{"formula": "hexagonal magnesium diboride", "case": "bismuth at the magnesium position (Bi_Mg), 12.5% Bi-doped", "xc": "vdW-DF", "density of states within about 0.4 eV of the Fermi level [states/eV per atom]": 0.219}